Calculated properties

zinc-blende CdTe (F-43m) was studied in PBE0@PBE, where its computed bandgap equals 2.01 eV. As measured, CdTe (F-43m) has a band gap of 1.44 eV (298 K).

a Mo2S4Ti(010) slab (C2/m) (thickness t = 6.3 Å) was studied in DFT (PBEsol), where its electronic DOS in a window of about ±0.2 eV centered on the Fermi energy equals 0.814 states/eV per atom.

A two-dimensional crystal of S4Se4Si3Sn was studied in DFT (PBE) (remark: doubtful: the gap is so narrow that the bands may be inverted), where its me* equals 0.19 mₑ.

The (111) surface of Cu2O (Pn-3m) (9.8 Å film) was studied in LAK (remark: doubtful: it includes the strain energy of another functional's geometry), where its surface formation energy equals 0.81 J m-2.

Within DFT (PBEsol), AlGaN4Sc2 (I-4) is found to have a computed widest band gap in the vicinity of the Fermi level of 2.699 eV and a computed HOMO-LUMO gap of 2.699 eV.

Within DFT-LDA, Al2As3In4P3 (Cm) is found to have a ΔEf of -0.30 eV atom⁻¹.

AsP3TlY3Zn (R3m) was studied in DFT (PBE), where its ΔEf equals -0.82 eV atom⁻¹.

Within CHGNet 0.3.0 (machine-learned potential), a CdHgSTe(11-20) slab (P3m1) (thickness t = 8.7 Å) is found to have a surface formation energy of 0.06 J m-2.

A two-dimensional crystal of HfPtS2Se2 (Pm) (thickness 1 layer) was studied in DFT-LDA (remark: doubtful), where its IP equals 5.92 eV.

Within DFT-LDA, a two-dimensional crystal of CuO2Pb (P4mm) (4-layer slab) (remark: doubtful) is found to have a vacuum work function of 6.17 eV.

Within r2SCAN meta-GGA, neutral O_i in InKS2 (R-3m) (28-atom cell, chemical potentials of the pure elements) is found to have a formation energy of -0.93 eV.

an Au4Mn(110) slab (I4/m) (thickness t = 4.5 Å) was studied in DFT-LDA (remark: doubtful: it includes the strain energy of another functional's geometry), where its surface formation energy equals 1.91 J m-2.

an As2GaIn2Sb(100) slab (Imm2) (thickness t = 6.5 Å) was studied in r2SCAN meta-GGA, where its computed bandgap equals 0.63 eV.

BaNCSCl (P21/m) was studied in HSE06@PBE, where its computed bandgap equals 5.17 eV.

The (110) surface of LiH (Fm-3m) (9.8 Å film) was studied in DFT (PBE), where its surface formation energy equals 0.72 J m-2.

an O2Si(110) slab (I-4) (thickness t = 12.5 Å) was studied in DFT (PBE), where its IP equals 8.09 eV. When O2Si (amorphous) is measured, the ionisation energy is 9.4 eV.